According to RPBE on r2SCAN geometries, vacancy-mediated Ge diffusion in Ni3Si in No. 221 (begun from Ge on an Ni site and an Ni vacancy, lowest pair configuration with Ge relocated to an Si site) (remark: not checked against measurements; the host rearranges differently round the pair and the lone vacancy) has a solute–vacancy binding energy (positive = attractive) of 0.34 eV.
At the HSE06 level, an interstitial H atom next to a Mg-for-Ti substitution in rutile TiO2 (charge 0, spin 1/2, about C1 symmetry, nucleus: O with 1 Mg at 2.09 Å and 2 Ti at 2.09 Å, with the most spin) (remark: this charge is never the stable one) shows a ¹⁷O A-tensor eigenvalue of smallest magnitude of 81.3 MHz, a ¹⁷O A-tensor eigenvalue of intermediate magnitude of 82.7 MHz, a ¹⁷O A-tensor eigenvalue of largest magnitude of -310 MHz and a core spin-polarisation contribution to A_iso(¹⁷O) of 112 MHz.
At the r2SCAN level, GaSb:S (F-43m, [S] = 1.1×10²¹ cm⁻³, 6.25% of the Sb sublattice) (periodic dopant array, charge state q = 0, cell fixed to the undoped r2SCAN+rVV10 lattice, no SOC) (remark: the same calculation in HSE06 missed its lab check; the mass is rough, as the band is strongly mixed; the sampled k-points may miss some valleys) shows an electron optical effective mass of 0.230 m₀ and an unscreened plasma energy ħω_p of 2.57 eV.
According to r2SCAN+rVV10, the polar Pca2₁ phase of HfO2 with 6.25 cat.% La and compensating vacancies on 1.56% of O sites ((111) film, +1% biaxial strain, Hf30La2O63 SQS cell, homogeneous polarization switching via Pbcm with O crossing the cation planes) (remark: this method missed its lab check; real films switch at far lower fields) has an Ec,int from the path's maximum slope, forward direction of 18.8 MV/cm and an intrinsic coercive field for backward switching, from the steepest slope of the energy path of 17.6 MV/cm.
According to rev-vdW-DF2, the reaction SiH3CH3* → CH3* + SiH3* on Si-terminated tetragonal WSi2(112) precovered with 18.5 W per nm² (1.24 nm² cell) (remark: this method missed its lab check on clean surfaces' barriers; the layer is metastable; only an estimate, as no saddle converged; it binds differently on the clean surface; further bonds break past the saddle) has a change in apparent activation energy relative to the clean surface, both measured from the gas phase of -3.70 eV.
According to HSE06, wurtzite ZnO with Na on 16.7% of the cation sites and Y on 16.7% of the cation sites (stress-free, one quasi-random Zn32Na8Y8O48 cell) (remark: this method missed its lab check) has a computed band gap (counting any defect levels) of 2.64 eV.
At the DD-PBE0 on HSE06 geometries level, W on Hf's site next to Y on Zr's site in HfZrO4 in Pc (polar orthorhombic phase, Hf and Zr in alternate (001) planes, charge -1, spin 1, about C1 symmetry, nucleus: Hf with 7 O at 2.05 to 2.24 Å, 3.52 Å from the atom with the most spin) (remark: hardly checked against measurements for such a metal; the isotropic part lacks core polarization) shows a Hf-177 isotropic HFCC of 5.59 MHz and a ¹⁷⁷Hf anisotropic hyperfine parameter b (A∥ = a + 2b) of 0.32 MHz.
According to r2SCAN, a Zn atom (bonded to 4 O; 3.16 Å from the defect) at an O vacancy with one H 4.4 Å away (charge +1; as H on metal; the missing O was bonded to 2 Ga and 1 Zn; the metals nearest to the vacant site are Ga at 1.8 Å, Ga at 2.0 Å, Zn at 2.7 Å, Zn at 2.9 Å and Zn at 3.2 Å) in InGaZnO4 quenched into the amorphous state at 3 K ps⁻¹ (remark: not checked against measurements; a learned potential made the glass; without the cell's charged background, about 0.2 eV higher per unit of positive charge; with the core hole its sign may differ) has an initial-state Zn 1s core-level binding energy shift relative to the Zn average in the defect-free film of 0.01 eV and an initial-state contribution to the Zn 1s binding energy shift, referenced to the same atom with no defect present of 0.02 eV.